| Compound | Space group | Case | Theory | Calculated smallest valence-to-conduction band gap at the same k-point [eV] |
|---|---|---|---|---|
| Al1 Ga1 In2 N4 | #156 | constrained to the Sc2GaAlN4 lattice | HSE12s | 1.919 |
| Ba1 S5 Sr4 | #139 | - | revM06 | 4.737 |
| SnTiS2Se2 | P3m1 | - | r2SCAN meta-GGA | 0.412 |
| Ga2 S3 Te1 Tl2 | #156 | at a pressure of 1 GPa | HSE06+D3(BJ) | 0.422 |